1. Ni2Th (Cmmm, no. 65): r2SCAN crystallographic density D_x 10.68 g cm⁻³, energy above the convex hull of competing phases 36 meV per atom, cohesive energy per atom 5.45 eV/atom, density of states at the Fermi level 1.04 per eV per atom